Computed values

N substituting for O in alpha-Al2O3 (R-3c) (1 in 24) was studied in MACE-MPA-0 (machine-learned potential), where its energy of substitution equals 4.99 eV.
Within GGA-PBEsol, a S atom occupying a C lattice site (S_C) (site 1 of 2) in C3Hf5N2 (C2/m) (1 in 9) (remark: doubtful: it includes the strain energy of another functional's geometry) is found to have an energy of substitution of -0.16 eV.
Within GGA-PBE, a Ge substitutional (Ge_Si) (site 2 of 2) in R8 elemental silicon (R-3) (1 in 32) (remark: doubtful) is found to have an energy of substitution of 0.22 eV.
A Hg atom occupying a Na lattice site (Hg_Na) in ilmenite sodium bismuthate(V) (1 in 6) was studied in LAK (remark: doubtful: it includes the strain energy of another functional's geometry), where its energy of substitution equals 2.98 eV.
A Ge atom occupying a Sn lattice site (Ge_Sn) in copper iron tin sulfide (Cu2FeSnS4) (Fmm2) (1 in 4) was studied in r²SCAN (remark: doubtful: it includes the strain energy of another functional's geometry), where its energy of substitution equals 0.11 eV.
Within WC, a Ga atom occupying an Al lattice site (Ga_Al) in AlBaGe (P-6m2) (under +2.25% of biaxial strain in the (0001) plane (on the ordered crystal's own axes), 1 in 8) (remark: doubtful: it includes the strain energy of another functional's geometry) is found to have an energy of substitution of -0.18 eV.
Within GGA-PBEsol, a Ni atom occupying a Cu lattice site (Ni_Cu) in Cu2GeTe4Zn (I-42m) (1 in 8) is found to have an energy of substitution of 0.19 eV.
An As atom occupying a Si lattice site (As_Si) (next to 1 C) in CSi3 (P3m1) (1 in 27) was studied in SevenNet-0 (machine-learned potential), where its energy of substitution equals 0.21 eV.
A P atom occupying a S lattice site (P_S) in HfSSe (P3m1) (under +1.5% of biaxial strain in the (0001) plane, 1 in 9) was studied in PBE+D3(BJ), where its energy of substitution equals 2.47 eV.
Within PET-OMat-S (machine-learned potential), a B atom occupying a Si lattice site (B_Si) (site 1 of 2) in ordered Ge0.25Si0.75O2 (P2/m) (1 in 12) is found to have an energy of substitution of 4.84 eV.
Within r²SCAN, a Ni atom occupying a Fe lattice site (Ni_Fe) (12-fold site) in diiron arsenide (Fe2As) (P4/nmm) (1 in 16) is found to have an energy of substitution of -0.26 eV.
A Sn atom occupying a Bi lattice site (Sn_Bi) (site 6 of 8) in ordered Bi2Te0.25Se0.75 (P3m1) (1 in 32) was studied in r²SCAN+D3(BJ)-ATM (remark: doubtful: it includes the strain energy of another functional's geometry), where its energy of substitution equals 0.50 eV.
A Sc atom occupying a Ca lattice site (Sc_Ca) in CaGeHgSb2 (P-6m2) (1 in 6) was studied in TPSS (remark: doubtful: it includes the strain energy of another functional's geometry), where its energy of substitution equals 0.05 eV.
Mg substituting for In in delafossite CuInO2 (R-3m) (1 in 7) was studied in PET-OMat-S (machine-learned potential), where its energy of substitution equals -2.01 eV.
A Zn atom occupying an Al lattice site (Zn_Al) in caesium aluminate (CsAlO2) (Fd-3m) (1 in 8) was studied in SevenNet-0+D3(BJ) (machine-learned potential), where its energy of substitution equals 6.01 eV.
Within r²SCAN+rVV10, N substituting for C in C (Fmmm) (1 in 48) (remark: doubtful: the cells may differ in a second way, such as a distortion that only some of them made, so their differences needn't come from the stated change) is found to have an energy of substitution of 0.70 eV.
Within SevenNet-l3i5 (machine-learned potential), a Br atom occupying a S lattice site (Br_S) in orthorhombic palladium disulfide (Pbca) (1 in 16) (remark: doubtful: it includes the strain energy of another functional's geometry) is found to have an energy of substitution of 0.59 eV.
Within GGA-PBE, O substituting for F in LiF (Fm-3m) (1 in 16) (remark: doubtful: it includes the strain energy of another functional's geometry) is found to have an energy of substitution of 4.65 eV.
Within DFT-LDA, a Si atom occupying a Sn lattice site (Si_Sn) in rutile stannic oxide (1 in 8) (remark: doubtful: it includes the strain energy of another functional's geometry) is found to have an energy of substitution of -2.32 eV.
Within r²SCAN, a Li atom occupying a Na lattice site (Li_Na) in NaNbS2 (P63/mmc) (1 in 8) is found to have an energy of substitution of -0.12 eV.
A vanadium atom occupying a Si lattice site in B2 RuSi (1 in 16) was studied in PW91 (remark: doubtful: it includes the strain energy of another functional's geometry), where its energy of substitution equals 0.53 eV.
Within GGA-PBE, O substituting for N in Ta6CN2 (P-31m) (1 in 6) is found to have an energy of substitution of -0.43 eV.
A Ni atom occupying a Fe lattice site (Ni_Fe) in Al9BaFe2 (P6/mmm) (1 in 4) was studied in AM05 (remark: doubtful: it includes the strain energy of another functional's geometry), where its energy of substitution equals -0.76 eV.
Within GGA-PBE, a S atom occupying an As lattice site (S_As) in CuPt-ordered GaAs0.5Sb0.5 (R3m) (1 in 7) is found to have an energy of substitution of 0.20 eV.
Within r²SCAN, a Co atom occupying a Pt lattice site (Co_Pt) in L12 Pt3Y (1 in 24) (remark: doubtful: it includes the strain energy of another functional's geometry) is found to have an energy of substitution of 1.98 eV.
A Pt atom occupying an Ir lattice site (Pt_Ir) in C15 CaIr2 (1 in 16) was studied in PET-OMat-S (machine-learned potential), where its energy of substitution equals -0.74 eV.
Sb substituting for Si in ZnSnSi2O7 (C2) (1 in 6) was studied in PBE+D3 (remark: doubtful: it includes the strain energy of another functional's geometry), where its energy of substitution equals 6.73 eV.
Within r²SCAN, a Ge atom occupying a Si lattice site (Ge_Si) (3-fold site) in RuSiW (P31m) (1 in 9) is found to have an energy of substitution of 1.17 eV.
A Sn atom occupying an Al lattice site (Sn_Al) (site 1 of 2) in Al2As5In4Sb (P1) (1 in 4) was studied in PET-OMat-S (machine-learned potential), where its energy of substitution equals 0.78 eV.
Within MACE-MPA-0 (machine-learned potential), a S atom occupying a N lattice site (S_N) in C2HfN2Nb3 (P-6m2) (1 in 8) is found to have an energy of substitution of 1.45 eV.
An I atom occupying a Te lattice site (I_Te) (next to 3 Sc) in SbScSeTe2 (R3m) (1 in 14) was studied in PBE+D3(BJ), where its energy of substitution equals -0.36 eV.
N substituting for O in MgO (Fm-3m) (1 in 16) was studied in SevenNet-0 (machine-learned potential), where its energy of substitution equals 5.18 eV.